Calculated properties

Mg3AgAl3Ge2 (P-62m); DFT-HSE06; theoretical E_gap: 0.00 eV
In₃NAsSb (P3m1, No. 156), +1% uniaxial strain along [1-100]; DFT-r2SCAN; theoretical E_gap: 0.00 eV
Li₂GeSe₂Te (Imm2, No. 44), +3% biaxial strain in the (001) plane, other dimensions held; HISS+SOC; theoretical E_gap: 1.83 eV
TiCu₂Pt₂ (I4/mmm, No. 139); SCAN+rVV10; theoretical E_gap: 0.00 eV